Computed values

At the rev-vdW-DF2 level, ordered In0.625Ga0.375S (No. 156) shows a volume of 25 A^3/atom. According to r2SCAN, LuSeH (No. 187) has a calculated bandgap energy of 1.9 eV. At the revTPSS level, V6PdPt (No. 200) shows a volume of 14 A^3/atom. At the HSE06 level, Sc3SnO2 (No. 194) (same cell size and shape as Sc3SnN2) shows a calculated bandgap energy of 0.0 eV. At the HSE06 level, ordered In0.75Ga0.25Te0.5S0.5 (No. 22) (at a pressure of 6 GPa) shows a calculated bandgap energy of 0.0 eV. According to r2SCAN, Ag2MgC2O6 (No. 148) (remark: doubtful) has a mh* (harmonic average over directions) of 4.125 mₑ. According to TASK, TaCoSi (No. 216) has a strong-absorption edge at α = 10 × 10⁴ cm⁻¹ of 2.295 eV, a reflectance R at λ = 589 nm of 46.20 %, a real part of the complex refractive index at 589 nm of 5.241, an extinction coefficient κ (λ = 589 nm) of 0.146, a real part of the complex refractive index at 193 nm of 2.178 and an extinction coefficient κ (λ = 193 nm) of 2.652. According to rVV10, Sc2SeTe2 (No. 166) has a volume of 28 A^3/atom. At the vdW-DF2 level, LiMgLa2Ru2Si4 (No. 21) (under biaxial strain of -1.5% in the (001) plane) shows a N(E) within ~0.2 eV of EF of 0.821 states/eV per atom, a strain energy per atom of 4.100 meV/atom and an avg. in-plane stress (+ = tension) of -2.236 GPa. According to LDA, Pd6Cu2B (Fm-3m) has a N(E) within ~0.2 eV of EF of 0.661 states/eV per atom. At the HSE06 level, carbon dioxide (CO2) (No. 225) (remark: doubtful: it includes the strain energy of another functional's geometry) shows a formation energy per atom of 2.9 eV atom⁻¹. At the HSE06+D3(BJ) level, C8H8N2O2 (No. 15) (at a pressure of 4.5 GPa) shows a softest optical mode frequency at q = 0 (negative if unstable) of 97.17 cm^-1. At the LC-ωPBE level, Sn2BiNbO6 (No. 146) shows a calculated lowest direct bandgap of 7.982 eV. According to SevenNet-0 (machine-learned potential), Zn2Ti2SnO8 (No. 12) has a Hill shear modulus of 44.05 GPa, a polycrystalline Young's modulus (Hill) of 118.2 GPa, an isotropic Poisson ratio (VRH) of 0.342, a vL (polycrystal) of 6.042 km s⁻¹, an aggregate shear-wave velocity VS of 2.961 km s⁻¹ and a Debye temperature ΘD from the average sound velocity of 432.1 K. At the AM05 level, Hf4MnCu (No. 123) (uniaxial strain ∥ [100]: +1%) shows a N(E) within ~0.2 eV of EF of 1.283 states/eV per atom, a spin polarization near the Fermi level of -20.74 % and a largest atomic spin magnetic moment of 0.398 μB. At the HSE06 level, In3GaP2As2 (Amm2) shows a calculated lowest direct bandgap of 0.803 eV. At the optB88-vdW level, IrCu4Ag4 (No. 139) (remark: doubtful: it includes the strain energy of another functional's geometry) shows a formation energy per atom of 0.2 eV atom⁻¹. According to r2SCAN, BaRh2S6 (No. 162) has a formation energy per atom of -0.6 eV atom⁻¹. According to LDA, CrAu4 (I4/m) (spins 120° spiral) has a net magnetic moment μ of 0.0 μB per atom. According to GFN1-xTB (tight binding), ordered In0.4Ga0.6P (No. 8) has a Hill shear modulus of 35.01 GPa, a polycrystalline Young's modulus (Hill) of 90.39 GPa, an isotropic Poisson ratio (VRH) of 0.291, a HV (empirical estimate) of 5.287 GPa, a vL (polycrystal) of 5.336 km s⁻¹ and an aggregate shear-wave velocity VS of 2.898 km s⁻¹. According to r2SCAN, K2PtI3Br (No. 38) has an a-axis length of 4.564 angstrom, a unit cell dimension b of 10.66 angstrom, a lattice parameter c of 11.55 angstrom, a ρ of 4.338 g/cm^3 and an average nearest-neighbour interatomic distance of 2.807 angstrom. According to PBEsol, LaPtPb2Si (No. 107) (uniaxial strain ∥ [110]: +1.2%) has a volume of 24 A^3/atom. According to EAM (force field), ZrFePd2 (I4/mmm) (remark: without LO-TO splitting) has a highest phonon wavenumber at q = 0 (without LO–TO splitting) of 241 cm^-1. At the PBEsol+DMFT level, Ni5In2Pb (I4/mmm) shows a calculated bandgap energy of 0.0 eV. According to rev-vdW-DF2, NbCr2Se5S (Cm) (-0.5% uniaxial strain along [010]) has a net magnetic moment μ of 0.5 μB per atom. At the r²SCAN+D3(BJ) level, In2Ga4TeS3Se2 (No. 8) shows a mh* (harmonic average over directions) of 0.838 mₑ. According to PBE0, CuBiO2 (No. 11) (under biaxial strain of -1.5% in the (001) plane) (remark: doubtful: the step to a band edge, which was taken from another method's bands, may not hold here) has a calculated bandgap energy of 2.4 eV. At the HSE12s level, IrCu5 (No. 155) (under biaxial strain of -1.5% in the (10-10) plane) shows a N(E) within ~0.2 eV of EF of 0.273 states/eV per atom, a strain energy per atom of 3.804 meV/atom and an avg. in-plane stress (+ = tension) of -3.227 GPa. At the PBEsol level, Ti3MoRu3Co (No. 99) (under biaxial strain of +3% in the (100) plane) shows a net magnetic moment μ of 0.2 μB per atom. According to PBEsol, BaCaPb (No. 62) (under biaxial strain of -1.5% in the (100) plane) has a volume of 37 A^3/atom. At the HSE06 level, Cd3Mg3S2Se4 (No. 156) shows a volume of 26 A^3/atom. According to PET-OMat-S (machine-learned potential), Pt2Ti3Si4 (P3m1) has a Hill shear modulus of 30.50 GPa, a polycrystalline Young's modulus (Hill) of 84.40 GPa, an elastic stiffness constant C11 of 126.6 GPa, an elastic stiffness constant C12 of 102.2 GPa, an elastic stiffness constant C13 of 118.0 GPa and an elastic stiffness constant C33 of 218.3 GPa.